We ran r2SCAN ΔSCF on a Se_{S}-H_{i} pair in 2H-molybdenum disulfide (2H polytype, at the measured lattice, charge +1, atom: Mo with 5 S at 2.37 to 2.40 Å and 1 Se at 2.53 Å, 2.5 Å from the defect) (remark: such values missed their lab check, which had only other elements) and found that its Mo 3d XPS chemical shift relative to the defect-free host is 0.37 eV, its initial-state term of ΔE_B(Mo 3d) (defective minus perfect crystal) is 0.39 eV and its ΔE_B(Mo 3d) due to final-state effects (vs. the pristine host) is -0.02 eV.